Compound; Symmetry; Case; Theory; Remark; Result
hydroxylated monoclinic HfO₂(-111) surface (2.3 terminal OH/nm², 2.3 bridging OH/nm²); -; C atom (bonded to 3 H and C) of intact adsorbed EtSH, at a coverage of 0.76/nm²; r2SCAN ΔSCF on r2SCAN+rVV10 geometries; not checked against measurements; "C 1s binding energy shift relative to C bonded to 3 H and C in gas-phase ethanethiol -0.72 eV; initial-state part of the C 1s shift (relative to C bonded to 3 H and C in gaseous EtSH) 0.41 eV; final-state (screening) part of the C 1s shift (relative to C bonded to 3 H and C in gaseous EtSH) -1.13 eV"
La-for-Si substitution in the Mo(110)/a-SiO₂/Mo(110) stack (excess O: 1.8 nm⁻²); -; amorphous SiO₂ region, 3.9 Å away from the last atomic plane of the electrode at interface 1, bonded to 4×O, 8.9×10¹³ cm⁻²; HSE06; "one site in one model; the defect moves or rebonds away from this site; includes a wider rearrangement of the stack; only its sign was checked against measurements"; ΔΦ_B,n (> 0 when the effective work function increases) 0.54 eV
1/4 ML N on Ir(111); -; -; r2SCAN+rVV10; the added element's arrangement is assumed; d-band centre of top-layer Ir with respect to E_F -2.42 eV
NbRh3; P63/mmc; -; HSE06; not checked against measurements; "spin-summed Fermi surface area 32.1 Å⁻²; average Fermi velocity 6.59 ×10⁵ m/s; N(E_F) 0.470 states/(eV atom)"
heavily cerium-doped SnO₂ (P42/mnm) with 3.12% tin-site substitution (8.6×10²⁰ cm⁻³); -; non-SOC calculation, ordered array of neutral impurities, host at its undoped r2SCAN lattice constants; LAK on r2SCAN geometries; not checked against measurements; "VBM shift upon doping, with host-core alignment -0.008 eV; valence-band-edge spectral weight after doping 99 %; VBM weight on Ce 0.0 %; conduction-band shift ΔE_c relative to the undoped crystal, aligned at the host cores 0.179 eV; conduction-band-edge spectral weight after doping 92 %; CBM weight on Ce 0.2 %"
bare RuAl(110); -; "surface Al atom (bonded to 6 Ru and 3 Al, and to Ti of the adsorbate; 0.1 Å below the adsorbate-free surface's top heavy atom; one of 2 alike) beside reacted TiBr4 (split into Br3Ti (on Al and Ru) and Br (on Ru)), coverage 1.00 per nm²"; r2SCAN+rVV10; other products may be lower; "smallest bonded Al–Ru distance 2.50 Å; max. Al-Ru bond distance 2.62 Å; shortest Al–Al bond 2.89 Å; d_max(Al–Al) 2.97 Å; Al(surface)-Ti(adsorbate) bond distance 3.13 Å"
Co(0001) clean surface; -; reaction HfCl4 → HfCl3* + Cl* (dissociative adsorption), surface cell area 0.84 nm²; r2SCAN+rVV10; -; "change in activation energy on including ZPE, with the adsorbed state as the initial state 0.00 eV; zero-point vibrational contribution to the energy of the activated complex, relative to the separated reactants 0.00 eV; zero-point vibrational contribution to ΔE_ads in the pre-reaction state 0.00 eV; difference in zero-point energy between the product and the separated reactants (product minus reactants) 0.01 eV"
the gas-phase dissociative ionization e⁻ + InMe(iBu) → InMe + iBu⁺ (rearranged) + 2 e⁻; -; -; PBE0-D3(BJ)//ωB97X-D3(BJ); not checked against measurements; thermochemical onset at 0 K 7.40 eV
aqueous [WO3(O2)]²⁻; -; "roughly trigonal bipyramidal, singlet, ligand bound by 2 O; ligand, in any protonation state: peroxide"; ωB97M-V/SMD//B3LYP-D4 with 12 explicit outer waters; -; total outer-water charge (IAO) -0.56 e
Pt(CH₃)₂* on Pt(111); -; -; rev-vdW-DF2; -; "nearest-neighbour distance from adsorbate Pt to surface Pt 2.57 Å; r(Pt–C) within the adsorbate 2.04 Å; r(C–H) within the adsorbate 1.10 Å"
otherwise H-covered Si(001)-2×1; -; "band of the bend of SiH bonded to Cl and two Si (the lower in wavenumber of 2 such; one mode per cell) at the reacting site before the step Cl* + H* → HCl(g) (with one atom from each of two neighbouring top atoms that aren't dimerised (SiH-Cl and GeH-H); each site atom also has an outer H), 2.4 nm² cell"; PBEsol; not checked against measurements; integrated IR absorption intensity per cell, polarised along the surface normal 0.0 km/mol
electron-impact ion-pair formation from gas-phase Mn(CO)₂ producing Mn(CO)⁻ and CO⁺; -; -; CCSD(T)//ωB97X-D3(BJ); "not checked against measurements; some of this molecule's thresholds have a large triples correction; spin-contaminated"; thermochemical onset at 0 K 14.06 eV